Computed values

PBEsol run on monoclinic Al₄AsP₃ (space group Pm, monoclinic), Se_P (site 1 of 3), on 1 of 12 sublattice sites finished: computed largest gap near E_F = 1.545 eV, computed energy of the lowest unoccupied state relative to the highest occupied state = 0.000 eV
HSE06+D3(BJ) run on rhombohedral AsB₂Sb (space group R3m, rhombohedral), V_As⁰, cell size N_atoms = 28 (remark: doubtful) finished: computed largest gap near E_F = 0.413 eV